Computed values

formula & case & functional & remark & result \\
\hline
4H-SiC & Cl$_\text{C}$–P$_\text{C}$ pair, 4H polytype, charge -1, spin 1/2, on the hexagonal site of C and the quasi-cubic site of C, about C1 symmetry, nucleus: C with 4 Si at 1.83 to 1.89 Å, 1.83 Å from the atom with the most spin & r2SCAN on HSE06 geometries & probably depends on the cell's size; in a test radical the isotropic part was over 25% off the all-electron value & isotropic ¹³C hyperfine coupling constant 32.7 MHz; ¹³C anisotropic hyperfine parameter b (A∥ = a + 2b) 1.97 MHz \\
diamond (C) & Mo$_\text{C}$ defect, charge -1, spin 1/2, about D2d symmetry, nucleus: C with 4 C at 1.54 to 1.56 Å, 2.96 Å from the atom with the most spin, mean of 4 alike & PBEsol on HSE06 geometries & - & isotropic ¹³C hyperfine coupling constant 2.44 MHz; ¹³C anisotropic hyperfine parameter b (A∥ = a + 2b) 0.73 MHz; atomic spin population (Voronoi partitioning) 0.005 electrons \\